We ran DD-PBE0 on HSE06 geometries on a nearest-neighbor Mg_Ga–Ca_Ga pair in GaN (charge 0, spin 1, about C1 symmetry, nucleus: Ga with 4 N at 1.92 to 1.95 Å, 1.93 Å from the atom with the most spin) (remark: the sign means little, as η is near 1) and found that its e²qQ/h for ⁶⁹Ga is -10.4 MHz.